DFT results

NaN3 in R-3m
functional: DFT-PBEsol
cell volume per atom: 15 A^3/atom